crystal & case & functional & remark & log10 of the desorption rate constant in s⁻¹ at 200 °C & log10 of the desorption rate constant in s⁻¹ at 300 °C & log10 of the desorption rate constant in s⁻¹ at 400 °C \\
\hline
chd adsorbed on Al/Ru-terminated RuAl(110) & chd: 1,3-cyclohexadiene & detailed balance with unit sticking on optB88-vdW//rev-vdW-DF2 & the same calculation in rev-vdW-DF2 missed its lab check on binding energies & -3.1 & 0.5 & 3.0 \\
CH3CHCH2 adsorbed on Al/Cu-terminated η2-CuAl(001) (axes b < c < a) & - & detailed balance with unit sticking on r2SCAN+rVV10//rev-vdW-DF2 & the same calculation in rev-vdW-DF2 missed its lab check on binding energies & 4.7 & 6.9 & 8.5 \\
AlHCl2 adspecies on the Al termination of Ni2Al3(10-11) & - & detailed balance with unit sticking on optB88-vdW//rev-vdW-DF2 & the same calculation in rev-vdW-DF2 missed its lab check on binding energies & -8.6 & -4.2 & -1.1 \\
CH2CCHNCH2 on the θ-CuAl2(101) surface terminated by Al and Cu & - & detailed balance with unit sticking on r2SCAN+rVV10//rev-vdW-DF2 & the same calculation in rev-vdW-DF2 missed its lab check on binding energies & -11.4 & -6.0 & -2.2 \\
HI on Al-terminated D0₂₃-ZrAl3(110) & - & detailed balance with unit sticking on rev-vdW-DF2 & this method missed its lab check on binding energies; some starts fell apart, so it may be short-lived & 10.7 & 11.4 & 11.8 \\
CH3N(CH3)CH2C(CH3)O adspecies on the Al termination of NiAl(100) & - & detailed balance with unit sticking on r2SCAN+rVV10//rev-vdW-DF2 & the same calculation in rev-vdW-DF2 missed its lab check on binding energies & -17.5 & -10.9 & -6.3 \\
IrO3 adsorbed on Ir(100) & - & detailed balance with unit sticking on r2SCAN+rVV10//rev-vdW-DF2 & the same calculation in rev-vdW-DF2 missed its lab check on binding energies; some starts fell apart, so it may be short-lived & -27.5 & -19.5 & -13.9 \\
adsorbed CH3CHCH2 on Si/Ti-terminated Ti5Si3(0001) & - & detailed balance with unit sticking on r2SCAN+rVV10//rev-vdW-DF2 & the same calculation in rev-vdW-DF2 missed its lab check on binding energies; run without spin, with rev-vdW-DF2's change with spin added; the program warned about an electronic state & -3.6 & 0.1 & 2.6 \\